Simulation summary

formula & symmetry & case & method & remark & ΔE$_{sub}$ [eV] \\
\hline
MoTaS$_3$Se & R3m & Br at the Se position (Br$_\text{Se}$), site fraction 1/4 & optB88-vdW & - & 0.34 \\
Ga$_3$InPAs$_3$ & R3m & Cd at the In position (Cd$_\text{In}$), site fraction 1/4 & r2SCAN & - & 0.72 \\
Ca$_8$As$_5$Se & I$\bar{4}$ & Bi at the As position (Bi$_\text{As}$) (site 1 of 2), site fraction 1/10 & LDA & doubtful: it includes the strain energy of another functional's geometry & 0.96 \\
Cd$_3$MgSe$_3$Te & P3m1 & Br at the Se position (Br$_\text{Se}$) (site 3 of 3), site fraction 1/12 & revTPSS & doubtful: it includes the strain energy of another functional's geometry & 0.85 \\
In$_8$PAs$_7$ & Pmm2 & Se at the As position (Se$_\text{As}$) (site 5 of 5), site fraction 1/14 & PET-OMat-S (machine-learned potential) & - & -0.57 \\
Al$_2$Pd$_5$Y & Fmmm & Ga at the Al position (Ga$_\text{Al}$), site fraction 1/8 & PET-OMat-S (machine-learned potential) & - & 0.64 \\
tantalum disulfide & R$\bar{3}$m & Bi at the Ta position (Bi$_\text{Ta}$), site fraction 1/8 & r2SCAN+D3(BJ) & doubtful: it includes the strain energy of another functional's geometry & 3.99 \\
Cu$_6$TiGeSe$_8$ & I$\bar{4}$m2 & P at the Se position (P$_\text{Se}$) (next to 3 Cu and 1 Ti), site fraction 1/16 & HSE06 & doubtful: it includes the strain energy of another functional's geometry & 1.55 \\